* Mo3Si in Pm-3n, Ni migration by the vacancy mechanism, on Mo's site, paired with a vacancy of Mo: r2SCAN meta-GGA (remark: not checked against measurements; an upper bound; activation energies built on it missed their lab check) E_m (3D) 2.07 eV, peak energy of the highest impurity–vacancy exchange step, measured from the most strongly bound impurity–vacancy pair 0.95 eV
* fluorinated (-111)-oriented slab of monoclinic HfO2 with 18.3 × 10¹⁴ fluorine atoms per cm², reaction Hf(NMe2)2* + F* + HNMe2(g) → Hf(NMe2)3* + HF(g) at a top Hf atom (originally bonded to 6 F; already out on the surface, 6.3 Å from its lattice site), rebuilt surface structure, A_cell = 1.31 nm²: rev-vdW-DF2//r²SCAN+rVV10 (remark: not checked against measurements; includes a rearrangement of the surface; the last uptake includes an O atom's return to its site; the surface has many rebuilt forms, and lower ones may exist; the surface is metastable, as it has a lower form) reaction energy of ligand uptake 1.16 eV
* AlI3* + CuI* → AlI4* + Cu* over Al/Cu-terminated η2-CuAl(001), axes labelled so that b < c < a: r²SCAN+rVV10//rev-vdW-DF2 (remark: the same calculation in rev-vdW-DF2 missed its lab check; only an estimate, as no saddle converged; further bonds break past the saddle) activation barrier with respect to the separately adsorbed reactants 1.27 eV
* gaseous ZrF4(NCMe), name: (acetonitrile)tetrafluorozirconium: ωB97M-V//ωB97X-D3(BJ) square root of the mean-square radius of the rearranged anion's excess-electron orbital 1.8 Å
* clean rutile TiO2(110) surface, ligand transfer O* + Hacnac → O-H* + acnac* (acnac = 4-iminopent-2-en-2-olate), which hands acnac to a top Ti atom (originally bonded to 5 O), 1.15 nm² surface cell: r²SCAN+rVV10 (remark: not checked against measurements; sensitive to the slab's thickness) activation energy E_a, referenced to the adsorbed state 0.63 eV, E_TS relative to the separated reactants -1.49 eV, reverse activation energy 0.31 eV
* low quartz (silica), Zr–P complex (Zr_Si–P_Si), charge 0, spin 1/2, about C1 symmetry, nucleus: O with 1 P at 1.58 Å and 1 Zr at 1.99 Å, 1.58 Å from the atom with the most spin: HSE06 hybrid DFT (remark: this charge is never the stable one) ¹⁷O isotropic hyperfine coupling constant -10.2 MHz, axial component of the ¹⁷O hyperfine tensor, (A∥ − A_iso)/2 -3.40 MHz, ¹⁷O quadrupole coupling constant -5.34 MHz, η_EFG 0.32, atomic spin population (Voronoi partitioning) 0.019 electrons, N_s↑ − N_s↓ in the atom's PAW sphere 0.001 electrons
* V_Ge near the GeO2/Ge(001) interface, 2.1 Å into the Ge from interface 1, Ge coordination 4: HSE06 hybrid DFT (remark: one site in one model; the defect moves or rebonds away from this site) net magnetic moment (spin only) in charge state -1 1 μ_B, shortest Ge-Ge distance across the vacancy in charge state -1 2.50 Å, maximum on-site spin moment from Hirshfeld partitioning, on Ge, charge state -1 0.43 μ_B
* monolayer WSe2, one impact of a neutral 25 eV Kr atom, incidence 0° from the normal, target 0.1 Å from the outermost W, straight path 1.84 Å and 1.87 Å from two Se atoms at the top, T_slab = 0 K, depth counted down from the host's highest atom, negative above: r²SCAN molecular dynamics (remark: one trajectory, not a mean) instantaneous depth of the bombarding particle 1.3 fs into the trajectory -3.55 Å, instantaneous depth of the bombarding particle 9.8 fs into the trajectory -2.90 Å, instantaneous depth of the bombarding particle 18.5 fs into the trajectory -2.25 Å, instantaneous depth of the bombarding particle 27.5 fs into the trajectory -1.61 Å, instantaneous depth of the bombarding particle 38 fs into the trajectory -0.98 Å, instantaneous depth of the bombarding particle 40.7 fs into the trajectory -0.86 Å
* single cobalt adatom on Cu(111) whose surface layer is a quarter Mo: transition-state theory on PBEsol (remark: not checked against measurements; a lower route may have been missed; functionals disagree on its spin; the added element's arrangement is assumed; the prefactor is assumed, and may be tenfold off) rate per path of the adatom exchange mechanism with a surface-layer atom at 25 °C 9.7 s⁻¹, rate per path of the adatom exchange mechanism with a surface-layer atom at 100 °C 1900 s⁻¹, rate per path of the adatom exchange mechanism with a surface-layer atom at 250 °C 800000 s⁻¹, rate per path of the adatom exchange mechanism with a surface-layer atom at 400 °C 2.3e+07 s⁻¹
* amorphous In-Ga mixed oxide with a molar In-to-Ga ratio of 2:1, O atom (bonded to 2 In and 1 Ga; to 3 In and 1 Ga without the defect; 2.61 Å from the defect) at interstitial H (charge -1; as a hydroxyl; nearest metals Ga at 2.4 Å, In at 2.5 Å, In at 2.7 Å, In at 2.7 Å and In at 2.8 Å): LAK on r²SCAN geometries (remark: such values missed their lab check; a learned potential made the glass; metals trap two of the electrons, and in HSE06 such forms are almost never as stable as charge +1) ¹⁷O NMR quadrupolar coupling parameter C_Q -3.11 MHz
* Mn on the Si site at the (101) twin boundary in MnP-type NiSi, 1.98 solutes per nm² of boundary: PBEsol + Landauer transport (remark: the same calculation in r2SCAN missed its lab check on pure metals' clean boundaries; a lower structure may exist; what a magnetic solute adds depends strongly on the functional; may not be converged) excess specific resistance relative to the clean boundary 0.74 fΩ m², resistance-area product 2.34 fΩ m², ⟨R⟩, average electron reflection probability 59.7 %, areal Landauer conductance 0.2549 ×10¹⁵ S/m²
* vapor-phase conversion of MoH(O)2Cl and SiH4 into MoH2(O)2 and SiH3Cl by exchange of ligands: CCSD(T)//ωB97X-D3(BJ) (remark: not checked against measurements; its basis overbinds saddles with such heavy atoms, so the barrier is probably too low) 298 K activation enthalpy for the singlet channel measured from the separated-reactant asymptote 83.2 kJ/mol
* bare Ge(100) slab with p(2×2) dimer buckling, C atom (in C8H24N4Ta; bonded to 3 H and N; one of 8 alike) of reacted Ta(NMe2)5 (split into C8H24N4Ta (on Ge) and C2H6N (on Ge)), surface coverage 0.78 nm⁻²: HSE06 ΔSCF on r²SCAN+rVV10 geometries (remark: its lab check passed, but had no case like this; other products may be lower) binding energy E_b of the carbon 1s level with respect to the vacuum level of the surface without adsorbates (calibrated to one measured line) 291.02 eV
* wurtzite gallium nitride, Mn–Li complex (Mn_Ga–Li_Ga), charge 0, Cs symmetry, atom: the defect's Li, with 4 N as neighbours: r2SCAN meta-GGA highest single-atom vibrational wavenumber with all other atoms frozen 504 cm^-1, second-highest vibrational wavenumber from the single-atom partial Hessian (all other atoms frozen) 482 cm^-1, single-atom vibrational frequency in the softest direction with all other atoms frozen 381 cm^-1
* substitutionally Sb-doped MgZnO2 (Pmc21), Sb_Mg on 3.12% of the Mg sites, 6.6×10²⁰ cm⁻³, periodically doped ordered alloy, neutral impurities, r2SCAN cell parameters from before doping, excluding SOC: LAK on r²SCAN geometries (remark: not checked against measurements) doping-induced shift of the lowest sublevel of the split valence band edge -0.266 eV, SW of the lowest VBM sublevel 12 %, doping-induced shift of the second-lowest sublevel of the split valence band edge 0.018 eV, spectral weight of the second-lowest VBM-derived level 52 %, third-lowest valence band edge sublevel shift on doping 0.065 eV, third-lowest split VB-edge level spectral weight 27 %
* Nb4N3 in I4/mmm, Ag on N's site, the lowest of the inequivalent sites: r2SCAN meta-GGA q_Bader(Ag) -1.05 e, Ag site moment, m(Ag) 0 μ_B, V_rel 16.3 Å3, d_min(Ag-Nb) 2.47 Å, d_min(Ag-N) 3.10 Å